DFT results

r2SCAN meta-GGA gives cubic InAuPdSb (F$\bar{4}$3m) a volumetric mass density of 10.97 g/cm³, a ⟨d$_{NN}$⟩ of 2.983 Å, a lattice constant a of 6.889 Å and a mean Sb-site bond distance (CN = 8) of 2.983 Å.
GGA-PBEsol gives rhombohedral Ge$_2$HfN$_4$ (R3m) a volumetric mass density of 8.016 g/cm³, a ⟨d$_{NN}$⟩ of 1.983 Å, a lattice constant a of 6.020 Å, a c-axis lattice parameter of 15.04 Å and a mean first-shell distance at the Hf site of 2.098 Å.
GGA-PBEsol predicts that YbAu2In (Fm-3m) has a volumetric mass density of 14.23 g/cm³.
GGA-PBE predicts that B2 CoAl (Pm-3m) (-0.5% biaxial strain in the (110) plane) has a volumetric mass density of 6.195 g/cm³, a ⟨d$_{NN}$⟩ of 2.458 Å, a minimum distance from Al to its nearest neighbors of 2.458 Å, a maximum first-shell Al–neighbour separation r$_{max}$ of 2.470 Å and an ε$_⊥$ (normal to the (110) plane) of 0.269 %. In experiments on unstrained CoAl (Pm-3m), the density is 6.1 g/cm³.
GGA-PBEsol gives tetragonal CoNi$_6$Al (P4/mmm) a volumetric mass density of 8.530 g/cm³, a ⟨d$_{NN}$⟩ of 2.447 Å, a lattice constant a of 3.489 Å, a c-axis lattice parameter of 7.004 Å and a mean Co-site bond distance (CN = 12) of 2.449 Å.
r2SCAN meta-GGA gives rhombohedral In$_4$NPAs$_2$ (R3m) a volumetric mass density of 5.567 g/cm³, a ⟨d$_{NN}$⟩ of 2.442 Å, a lattice constant a of 4.091 Å, a c-axis lattice parameter of 40.38 Å and a mean first-shell distance at the In site of 2.502 Å.
r2SCAN meta-GGA gives ZrSiO4 (P21) a volumetric mass density of 5.052 g/cm³, a ⟨d$_{NN}$⟩ of 1.784 Å, a lattice constant a of 5.001 Å, a unit-cell edge length b of 4.808 Å, a c-axis lattice parameter of 5.053 Å and a conventional unit cell angle β of 97.34 deg. When ZrSiO4 (phase not stated) is measured, the density is 4.7 g/cm³.
GGA-PBE gives tetragonal MgSiSb$_2$ (I$\bar{4}$2d) a volumetric mass density of 3.963 g/cm³, a ⟨d$_{NN}$⟩ of 2.672 Å, a lattice constant a of 6.438 Å, a c-axis lattice parameter of 11.97 Å and a min. NN distance for Mg of 2.840 Å.
GGA-PBE gives ZrSiC2 (P3m1) a volumetric mass density of 4.425 g/cm³, a ⟨d$_{NN}$⟩ of 2.004 Å, a lattice constant a of 3.324 Å, a c-axis lattice parameter of 16.86 Å and a mean Zr-site bond distance (CN = 4) of 2.148 Å.
GGA-PBEsol gives orthorhombic TiW$_3$ (Cmmm) a volumetric mass density of 15.90 g/cm³, a ⟨d$_{NN}$⟩ of 2.717 Å, a lattice constant a of 3.151 Å, a unit-cell edge length b of 4.476 Å, a c-axis lattice parameter of 8.877 Å and a mean Ti-site bond distance (CN = 8) of 2.733 Å.
r2SCAN meta-GGA gives rhombohedral CSi$_7$ (R3m) a volumetric mass density of 2.448 g/cm³, a ⟨d$_{NN}$⟩ of 2.184 Å, a lattice constant a of 3.672 Å, a c-axis lattice parameter of 36.35 Å and a mean C-site bond distance (CN = 4) of 2.123 Å.
GGA-PBEsol predicts that trigonal SbAl$_2$P$_3$ (P3m1) has a volumetric mass density of 3.193 g/cm³, a ⟨d$_{NN}$⟩ of 2.404 Å, a lattice constant a of 3.871 Å, a c-axis lattice parameter of 10.77 Å and a mean Sb-site bond distance (CN = 4) of 2.748 Å.